## pyrochlore Ca2Ir2O7
r²SCAN+rVV10 results
rigidity modulus: 90 GPa
modulus of elasticity in tension: 231 GPa